* non-crystalline InGaZnO4, In atom (bonded to 5 O; 2.76 Å from the defect) at interstitial H (charge +1; as a hydroxyl; nearest metals Zn at 2.3 Å, Zn at 2.5 Å, In at 2.5 Å, In at 2.6 Å and In at 2.8 Å): LAK on r2SCAN geometries (remark: such values missed their lab check, which had only other elements; a learned potential made the glass; the sign means little, as η is near 1) ¹¹⁵In nuclear quadrupole coupling constant (C_Q) 237 MHz